DFT results

crystal  space group  functional  remark  result
tetragonal YScCu2O2Se2  P4mm, no. 99  WC  -  computed Eg 1.13 eV
hexagonal LaSeH  P-6m2, no. 187  evGW0@PBEsol  doubtful: the result may have an error that comes from the set-up or the analysis  median ħω of optical transitions 7.052 eV
orthorhombic CaZn2O3  Immm, no. 71  RPA@r2SCAN  -  formation energy from the elements -2.12 eV atom⁻¹
LaCo4Si  Cmmm  DFT-PBEsol  -  computed Eg 0.00 eV